Calculated properties

Q: What does r2SCAN give for RbPt₅Ge₂ in Immm?
A: The modulus of rigidity (G) is 54 GPa and the Young's modulus of elasticity is 142 GPa.

Task: estimate the PBEsol result for Mg₃RhSn in Cmcm.
Answer: modulus of rigidity (G) 32 GPa and Young's modulus of elasticity 85 GPa

Task: estimate the r2SCAN result for Zr₂CH in P3m1.
Answer: modulus of rigidity (G) 88 GPa and Young's modulus of elasticity 222 GPa

Q: What does r2SCAN give for Cu₁₆MnFe₇Sn₈Se₃₂ in I4̄2m?
A: The modulus of rigidity (G) is 24 GPa and the Young's modulus of elasticity is 64 GPa.

Task: estimate the r2SCAN+U+rVV10 result for MnSnI₄ in P2/c.
Answer: modulus of rigidity (G) 8 GPa and Young's modulus of elasticity 21 GPa

Q: What does r2SCAN give for Sc₁₇TiMo₃O₃₆ in P1?
A: The modulus of rigidity (G) is 81 GPa and the Young's modulus of elasticity is 213 GPa.

Q: What does r2SCAN give for ZrGa in I4₁/amd?
A: The modulus of rigidity (G) is 83 GPa and the Young's modulus of elasticity is 202 GPa.

Task: estimate the r2SCAN result for Pt₈Al in I4/mmm.
Answer: modulus of rigidity (G) 76 GPa and Young's modulus of elasticity 209 GPa